DFT results

Q: What does RPBE give for the Σ9 (114)[1-10] symmetric tilt grain boundary in fcc Cu (mode I loading normal to the GB, 0 K, lateral lattice clamped, bicrystal with 54 sites, narrowest span 2.5 Å, interboundary distance 12 Å, 450 eV cutoff) (remark: not checked against measurements; a lower structure of the boundary may exist; the cell's two boundaries interact)?
A: The last normal stress before it first gives way is 7.3 GPa.